DFT results

r²SCAN predicts that PtSe (space group #131) has an electronic dielectric constant of 14.2, an ionic part of the relative permittivity of 1.85, a n of 3.77, an optical birefringence of 0.915, a below-gap reflectance of 0.337 and a clamped-ion polarisability of 8.43 Å³ per formula unit.

r²SCAN predicts that MgCa$_{2}$AsP (space group #36) (300 K) has a Λ$_{median}$ of heat-carrying phonons of 28 nm, a median group speed of heat-conducting phonon modes of 2.8 km/s and a median heat-carrier lifetime of 9.2 ps.

r2SCAN+rVV10 gives monoclinic InSe (space group #12) (300 K) a median phonon group velocity (heat-carrying modes, minimum-κ direction) of 0.97 km/s and a median τ of heat-carrying phonons along the direction of lowest κ of 20 ps.

HSE predicts that holes in fergusonite NbSmO$_{4}$ has a Seebeck coefficient at 900 K and a carrier concentration of 1e+18 cm⁻³ of 806 uV/K, a Seebeck coefficient at 900 K and a carrier concentration of 1e+19 cm⁻³ of 608 uV/K, a Seebeck coefficient at 900 K and a carrier concentration of 1e+20 cm⁻³ of 411 uV/K and a Seebeck coefficient at 900 K and a carrier concentration of 1e+21 cm⁻³ of 222 uV/K.

r²SCAN gives wurtz-stannite FeCu$_{2}$SiS$_{4}$ an avg. on-site spring constant k of Cu of 70 N/m, an avg. on-site spring constant k of Fe of 120 N/m, an avg. on-site spring constant k of Si of 275 N/m and an avg. on-site spring constant k of S of 173 N/m.

r2SCAN + spin-orbit coupling predicts that conduction-band electrons in Sr$_{8}$Sb$_{4}$OF$_{2}$ (space group #139) has a Seebeck coefficient at 900 K and a carrier concentration of 1e+18 cm⁻³ of -570 uV/K, a Seebeck coefficient at 900 K and a carrier concentration of 1e+19 cm⁻³ of -376 uV/K, a Seebeck coefficient at 900 K and a carrier concentration of 1e+20 cm⁻³ of -194 uV/K and a Seebeck coefficient at 900 K and a carrier concentration of 1e+21 cm⁻³ of -65 uV/K.

r2SCAN+rVV10 gives Y2MnTe4 (space group Fd-3m) a 1D u$_{rms}$(Y) at 298 K of 0.118 angstrom, a 1D u$_{rms}$(Mn) at 298 K of 0.121 angstrom and a 1D u$_{rms}$(Te) at 298 K of 0.117 angstrom.

r2SCAN+rVV10 predicts that ZrCu$_{4}$Te$_{4}$ (space group #121) (300 K) has a cubic force at classical thermal amplitudes (% of harmonic) of 19, a percentage contribution of four-phonon processes to the scattering of heat-carrying phonons of 10 and a 100 × κ$_{C}$/(κ$_{P}$ + κ$_{C}$) of 2.

r²SCAN gives pyrite-type ZnO$_{2}$ (300 K) a Λ$_{median}$ of heat-carrying phonons of 49 nm, a median group speed of heat-conducting phonon modes of 3.4 km/s and a median heat-carrier lifetime of 17 ps.

HSE06 + spin-orbit coupling predicts that Al2SiSe (space group I-42d) has an intrinsic Seebeck coefficient at 900 K of -288 uV/K.

r2SCAN+rVV10 gives ordered W$_{0.5}$Mo$_{0.5}$Te$_{0.5}$Se$_{1.5}$ (space group #187) (600 K) a Λ$_{median}$ of heat-carrying phonons of 56 nm, a median group speed of heat-conducting phonon modes of 2.5 km/s and a median heat-carrier lifetime of 21 ps.

HSE06 + spin-orbit coupling gives holes in ZnO (space group #156) a Seebeck coefficient at 300 K and a carrier concentration of 1e+18 cm⁻³ of 648 uV/K, a Seebeck coefficient at 300 K and a carrier concentration of 1e+19 cm⁻³ of 451 uV/K, a Seebeck coefficient at 300 K and a carrier concentration of 1e+20 cm⁻³ of 259 uV/K and a Seebeck coefficient at 300 K and a carrier concentration of 1e+21 cm⁻³ of 98 uV/K.

r²SCAN gives ZnLa$_{2}$O$_{4}$ (space group #62) (600 K) a lattice thermal conductivity κ$_{L}$ of 2.0 W/m-K, a phonon thermal conductivity of the isotopically pure crystal of 2.0 W/m-K, a lattice thermal conductivity including grain-boundary scattering (100 nm grains) of 1.6 W/m-K, a lattice heat diffusivity of 0.87 mm²/s, an isochoric heat capacity Cv of 2.29 MJ/(m³ K) and a heat-capacity-weighted anharmonic phonon linewidth as a percentage of frequency of 7.8.

r²SCAN predicts that HfTiO4 (space group P1) has a 1D u$_{rms}$(Hf) at 0 K of 0.029 angstrom, a 1D u$_{rms}$(Ti) at 0 K of 0.039 angstrom and a 1D u$_{rms}$(O) at 0 K of 0.054 angstrom.

r2SCAN+rVV10 gives TlSbTeSe (space group #160) an avg. on-site spring constant k of Tl of 27 N/m, an avg. on-site spring constant k of Sb of 57 N/m, an avg. on-site spring constant k of Te of 68 N/m and an avg. on-site spring constant k of Se of 49 N/m.

r²SCAN gives Ca$_{3}$BN$_{3}$ (space group #176) an avg. on-site spring constant k of Ca of 141 N/m, an avg. on-site spring constant k of B of 346 N/m and an avg. on-site spring constant k of N of 229 N/m.